1. Cl diffusion along the Σ3(111)[1-10] symmetric tilt GB in bcc Mo: DFT-r2SCAN (remark: this method missed its lab check) migration barrier of the Cl interstitial or interstitialcy (along [1-10]) 1.32 eV, migration barrier of the Cl interstitial or interstitialcy (along [11-2]) 1.34 eV